PBEsol gives the In$_{4}$GaP$_{3}$Sb$_{2}$(11$\bar{2}$0) surface [R3m] (thickness t = 8.5 Å) an IP of 4.88 eV.
SevenNet-0 (machine-learned potential) gives HfZrAlN$_{3}$ [C2] a cell volume per atom of 11.2 Å³/atom.
LDA predicts that the Tl$_{2}$CO(11$\bar{2}$0) surface [P3m1] (thickness t = 7.7 Å) has a density of states N(E) averaged over approximately E$_{F}$ ± 0.2 eV of 0.269 states/eV per atom.
LDA gives delta-molybdenum mononitride [P6$_{3}$mc] a lattice parameter a of 5.660 Å and a unit-cell edge length c of 5.597 Å. When it is measured, a = 5.725, c = 5.608 Å (hexagonal, superstructure cell with doubled axes).
PBE gives the (001) surface of FeB-type TiSi [Pnma] (9.9 Å film) a vacuum work function of 4.09 eV.
LDA predicts that a silicon substitutional on antimony (5-fold site) in antimonselite (diantimony triselenide) (6.25% Si doping) has a M$_{tot}$ per cell of 1 Bohr magnetons and a largest on-site spin moment of 0.390 Bohr magnetons.
revPBE+D3(BJ) predicts that a (110) slab of Na$_{2}$Te (disodium telluride) [Fm$\bar{3}$m] (thickness t = 7.8 Å) has a computed direct gap E$_{g}$,dir of 2.136 eV.
LDA gives the CoNiGeSi(001) surface [P2$_{1}$/m] (thickness t = 17.6 Å) a vacuum work function of 4.69 eV.